DFT results

Calculations on the (100) face of antiperovskite La3InO (space group Pm-3m) with DFT (r2SCAN) (remark: on the La2O side of (100), next to La) yield a DFT-r2SCAN energy of side-by-side N2 dissociation products of -3.60 eV.